We ran r2SCAN molecular dynamics on the recoil ejection of H2O from the surface of rearranged form of amorphous HfO2 with F, then modified (added HF: 1.7 per nm²) (center-of-mass impulse on H$_{2}$O along the outward normal, with its O atom 0.58 Å below the highest atom and 1 O-Hf bond to the substrate, cell area 1.19 nm², T = 0 K) (remark: not checked against measurements; a learned potential made the glass) and found that its outward kinetic energy left to the H2O once it has escaped (estimated after a recoil of 2.806 eV) is 1.13 eV.
We ran r2SCAN molecular dynamics on the recoil ejection of H2O from the surface of GaN(0001) with OH on three in four of the top Ga atoms and H$_{2}$O on the rest (center-of-mass impulse on H$_{2}$O along the outward normal, with its O atom 0.52 Å below the highest atom and 1 O-Ga bond to the substrate, cell area 1.05 nm², T = 0 K) (remark: not checked against measurements) and found that its outward kinetic energy left to the H2O once it has escaped (estimated after a recoil of 4.025 eV) is 1.51 eV.